According to DFT (r2SCAN), Ag2RbP4 [I4/mmm] has a maximum zone-center phonon frequency without the nonanalytic correction of 489 cm^-1, a frequency of the lowest-lying optical mode of 61 cm^-1 and a frequency ω for in-phase motion of rubidium and its periodic copies of 66 cm^-1.